DFT results

Crystal & Case & Method & Remark & Log10 of the uptake rate on Mo(110) over that on hydroxylated cristobalite (250 °C) & Log10 of the uptake rate on Mo(110) over that on hydroxylated cristobalite (400 °C) & Log10 of the uptake rate on Mo(110) over that on hydroxylated cristobalite (550 °C) \\
\hline
bare Mo(110) versus α-cristobalite SiO2(101) with 4.9 single silanols per nm² & initial uptake of MoO2Cl2 after the inhibitor (dimethylamino)trimethylsilane (100 Pa; a full layer wherever it stays), precursor partial pressure 10 Pa & transition-state theory on rev-vdW-DF2//r²SCAN+rVV10 (no better than guessing on published processes) & this method missed its lab check on sticking probabilities; first steps on ideal surfaces, not a film's selectivity; this approach missed its lab check on selectivity; uptake on Mo(110) may be too high; uptake on hydroxylated cristobalite may be too high & 13.3 & 11.7 & 10.6 \\